crystal; case; method; remark; core-level O 1s binding energy (from the vacuum level of the adsorbate-free surface, calibrated to one measured line) [eV]; core-level O 1s binding-energy shift (relative to the substrate's own line) [eV]; initial-state part of the O 1s shift (relative to the substrate's own line) [eV]; final-state (screening) part of the O 1s shift (relative to the substrate's own line) [eV]
hydroxylated α-cristobalite SiO₂(101) (single silanols, 4.9 OH/nm²); "O atom (in C4H11O3Si; bonded to H and Si; accepting an H bond from O) of the adsorbed product of the step O-Si(OEt)3* + H2O → O-Si(OH)(OEt)2* + EtOH (earlier: Si(OEt)4 binds at O-H and loses OEt as EtOH), adsorbed at a surface density of 0.61 × 10¹⁴ per cm²"; r2SCAN ΔSCF on r2SCAN+rVV10 geometries; "its lab check passed, but had no case like this; the product may have lower forms"; 538.85; 0.88; 0.40; 0.48